First-principles data

ZnCdPb2O4 in I4mm was studied in LDA (remark: doubtful: the gap is so narrow that the bands may be crossed or inverted), where its calculated smallest direct gap equals 0.102 eV.
Within r2SCAN, TaMoN2 in P-3m1 is found to have a DOS near EF (about ±0.2 eV) of 0.400 states/eV per atom and an average electron speed at the Fermi level of 6.117 10⁵ m/s.